Computed values

OH-terminated amorphous InGaZnO4 (6.9 OH nm⁻²), band of the Ga-O stretch of O bonded to Ga and Si (one mode per cell) at the reacting site before the step O-SiH2(NEt2)* + H2O → O-SiH2(OH)* + HNEt2 (earlier: SiH2(NEt2)2 binds at O-H and loses NEt2 as HNEt2), 1.2 nm² cell by rev-vdW-DF2 (remark: such values missed their lab check in r2SCAN+rVV10; one small patch, and a learned potential made the glass) => ω_harm 567 cm^-1